Calculated properties

4H-SiC, aluminum dopant on a silicon site paired with a boron dopant on a silicon site (Al(Si)–B(Si)), 4H polytype, charge -1, spin 1/2, on the hexagonal site of Si and the quasi-cubic site of Si, about Cs symmetry, nucleus: C with 4 Si at 1.88 to 1.89 Å, 2.95 Å from the atom with the most spin by HSE06 => principal ¹³C hyperfine value (smallest in size) 9.34 MHz, principal ¹³C hyperfine value (middle in size) 9.61 MHz, principal ¹³C hyperfine value (largest in size) 21.5 MHz, core-polarization part of the isotropic ¹³C hyperfine coupling -4.04 MHz
C (Fd-3m), substitutional silver impurity (Ag(C)), charge +1, spin 1, about C3v symmetry, nucleus: C with 4 C at 1.53 to 1.55 Å, 2.29 Å from the atom with the most spin, mean of 3 alike by HSE06 => principal ¹³C hyperfine value (smallest in size) 10.5 MHz, principal ¹³C hyperfine value (middle in size) 10.6 MHz, principal ¹³C hyperfine value (largest in size) 16.1 MHz, core-polarization part of the isotropic ¹³C hyperfine coupling -1.61 MHz
corundum (Al2O3), carbon dopant on an aluminum site paired with a magnesium dopant on an aluminum site (C(Al)–Mg(Al)), charge +3, spin 3/2, about C1 symmetry, nucleus: C with 3 O at 1.28 to 1.31 Å, part of the defect, 2.8 Å from the atom with the most spin by HSE06 (remark: the ground state is unsure) => principal ¹³C hyperfine value (smallest in size) -0.59 MHz, principal ¹³C hyperfine value (middle in size) -0.72 MHz, principal ¹³C hyperfine value (largest in size) 0.93 MHz, core-polarization part of the isotropic ¹³C hyperfine coupling -0.21 MHz